Calculated properties

At the r²SCAN level, Sn substituting for Ga in CoGaB2O6 [R-3] (1 in 4) (remark: doubtful) shows a computed widest gap near the Fermi level of 0.726 eV.